First-principles data

| formula | symmetry | functional | remark | calculated band gap [eV] |
|---|---|---|---|---|
| Dy₆IrO₁₂ | R3̄ | DFT-HSE06 | 4f levels left out | 2.0 |